crystal	space group	system	method	surface energy [J/m2]
rhombohedral Be1 N2 W1	No. 160	(11-20)-oriented surface	r2SCAN	3.1